{"compound": "Bi3SbTe6", "system": "2D sheet", "method": "HSE06", "IP [eV]": 5.52}
{"compound": "GaSe", "system": "2D sheet", "method": "HSE06@PBE", "IP [eV]": 6.00}
{"compound": "WMoO6", "system": "2D sheet", "method": "HSE06", "remark": "doubtful", "IP [eV]": 9.81}
{"compound": "W2MoSe6", "system": "2D sheet", "method": "PBE", "IP [eV]": 5.14}
{"compound": "In2TeSe", "system": "sheet", "method": "r²SCAN", "remark": "doubtful", "IP [eV]": 5.67}
{"compound": "BiSbTe3", "system": "2D sheet", "method": "r2SCAN+D3(BJ)", "IP [eV]": 5.38}
{"compound": "PbS", "system": "2D sheet, constrained to the SnS lattice", "method": "rev-vdW-DF2", "IP [eV]": 4.32}
{"compound": "GeSb2Te4", "system": "2D sheet, constrained to the SnSb2Te4 lattice", "method": "r²SCAN", "IP [eV]": 5.14}